When Sr substituting for Ca (20-fold site) in Ca3Pd2Au7 (space group C2/m) (1 in 9) is calculated with r2SCAN meta-GGA, the density of electronic states g(E) within roughly 0.4 eV on either side of the Fermi level is 0.360 states/eV per atom.